Computed values

At the r2SCAN+U level, LiUCl4 (#88) shows a volume of 24.5 Å³ per atom.

According to DFT (r2SCAN), Rh3In3Ga (#166) has a mean interband ε2 from 800 to 2500 nm of 46.

At the DFT (r2SCAN) level, CuMnRhSe4 (#74) shows a net moment of 0.44 μB per atom.

At the DFT (r2SCAN) level, SrF (#70) shows a daylight through a 10 nm film of 82 %, a width of hyperbolic range of 0.14 eV and a mean interband ε2 from 800 to 2500 nm of 16.

At the DFT (r2SCAN) level, Ca2ZrNbN4 (#10) shows a quadrupole coupling size (Nb) of 20.2 MHz and a highest NQR line (Nb) of 3.18 MHz.

According to r2SCAN + SOC, LiCu3S2 (#72) has a valence spin splitting of 0.00 meV, a valence spin splitting coefficient α of 0.00 eV Å, a conduction spin splitting of 0.00 meV and a conduction spin splitting coefficient α of 0.00 eV Å.

At the DFT (r2SCAN) level, Ba6Mn5OS15 (#20) shows an electrons per atom (filled shells, S 3p) of 4.9 and a band centre from the valence band top (filled shells, S 3p) of -2.37 eV.

At the r2SCAN+rVV10 level, Rb2ErInBr6 (#14) shows a quadrupole coupling size (In) of 31.2 MHz and a highest NQR line (In) of 5.07 MHz.

At the DFT (r2SCAN) level, Zr2CuAs (#38) shows a quadrupole coupling size (As) of 27.6 MHz and a highest NQR line (As) of 15.2 MHz.

According to DFT (r2SCAN), Sc3Zn3Ga (#44) has a mean Bader charge (Sc) of 1.41 e, a mean Bader charge (Zn) of -1.09 e and a mean Bader charge (Ga) of -0.97 e.

According to DFT (r2SCAN), Ti2ZnB2 (#65) has a unscreened plasma energy of free electrons of 3.69 eV, a least unscreened plasma energy over polarisations of 3.29 eV, a lowest plasmon of 11.12 eV, a sunlight absorbed by an opaque piece of 49 %, a daylight through a 10 nm film of 26 % and a width of hyperbolic range of 0.00 eV.

According to hybrid DFT (HSE06), CaOsO4 (Cmcm) has a computed band gap of 0.00 eV.

According to DFT (r2SCAN), Co2Ni (#12) has an energy of formation of 0.01 eV per atom.

At the DFT (r2SCAN) level, Pd5ZnAl4 (P4/mmm) shows an elastic constant (C11) of 202 GPa, an elastic constant (C12) of 154 GPa, an elastic constant (C13) of 152 GPa, an elastic constant (C33) of 197 GPa, an elastic constant (C44) of 90.1 GPa and an elastic constant (C66) of 89.5 GPa.

According to DFT (r2SCAN), Sc2MgGaC (#123) has a mean Bader basin volume (Sc) of 11.8 Å³, a mean Bader basin volume (Mg) of 6.1 Å³, a mean Bader basin volume (Ga) of 36.9 Å³ and a mean Bader basin volume (C) of 20.1 Å³.

At the r2SCAN+U level, MgCrSF5 (P-1) shows a mean electron mass of 1.80 electron masses.